DFT results

Task: estimate the LC-ωPBE-D3(BJ)/SMD//B3LYP-D4 result for the aqueous cleavage of the In-N bond of InCl2(H2O)-NHIn(OH)2(H2O) (a cluster model of InN) by F⁻ (3 further explicit waters, etchant at 1 mol/L, a path on which the metal first binds the new group) (remark: this method missed its lab check; the metal has fewer neighbors than in many solids, so may react far more easily than its film; the metal may hold too few waters; ωB97M-V's barriers on metals are below measured ones; forms with a further bridge, which can be much lower, were left out).
Answer: Gibbs energy of activation at 25 °C taken as the largest increase from the reactants or any preceding minimum 73.7 kJ/mol and decadic logarithm of the Eyring–Polanyi rate per bond in s⁻¹ at 25 °C with etchant at 1 mol dm⁻³ -0.1

Task: estimate the ωB97M-V/C-PCM//B3LYP-D4 result for hydrolysis of the Mo–O bond in the MoO3 cluster model MoO2(OH)-OMoO2OH by H2O in aqueous solution (1 additional explicit water molecule(s), neat water, hydrolysis pathway) (remark: this method missed its lab check; the metal has fewer neighbors than in many solids, so may react far more easily than its film; the metal may hold too few waters; ωB97M-V's barriers on metals are below measured ones; forms with a further bridge, which can be much lower, were left out).
Answer: Gibbs energy of activation at 25 °C taken as the largest increase from the reactants or any preceding minimum 47.9 kJ/mol and per-bond log10 TST rate (rate in s⁻¹) in water alone at T = 25 °C 4.4

Task: estimate the PBE0-D3(BJ)/SMD//B3LYP-D4 result for Si-Ge bond breaking by H2O, with assistance from H3PO4, in the water-solvated SiH(GeH3)2-GeH3 cluster model of SiGe (direct reaction in 1 M etchant without forming an adduct, 3 extra explicit solvent waters) (remark: this method missed its lab check; ωB97M-V's barriers for Ge and SiGe are far above those from measured etch rates).
Answer: Gibbs energy of activation at 25 °C taken as the largest increase from the reactants or any preceding minimum 133.8 kJ/mol and decadic logarithm of the Eyring–Polanyi rate per bond in s⁻¹ at 25 °C with etchant at 1 mol dm⁻³ -10.6

Task: estimate the r2SCAN-D4/SMD//B3LYP-D4 result for the Sn-N bond-breaking reaction in wet etching of an oxidized tin nitride surface (modeled as the cluster Sn(OH)3-NHSn(OH)3) by aqueous HF (3 additional explicit water molecules, 1 M etchant, pathway in which the metal first binds the incoming group) (remark: this method missed its lab check; the metal has fewer neighbors than in many solids, so may react far more easily than its film; the metal may hold too few waters; ωB97M-V's barriers on metals are below measured ones; forms with a further bridge, which can be much lower, were left out).
Answer: Gibbs energy of activation at 25 °C taken as the largest increase from the reactants or any preceding minimum 71.2 kJ/mol and decadic logarithm of the Eyring–Polanyi rate per bond in s⁻¹ at 25 °C with etchant at 1 mol dm⁻³ 0.3